DFT results

formula, space group, system, functional, remark, calculated band gap of the unfaulted crystal [eV]
GaAs, "P63mc, hexagonal", "intrinsic I_2 fault on the (0001) plane, periodic images 53 Å apart", HSE06 on r2SCAN geometries, -, 1.354
AlAs, "F-43m, cubic", "coherent twin interface on the (111) plane, rotation-type twin, equibiaxial in-plane tensile strain of 2%, twin-to-twin separation 36 Å", TASK on r2SCAN geometries, not checked against measurements, 2.339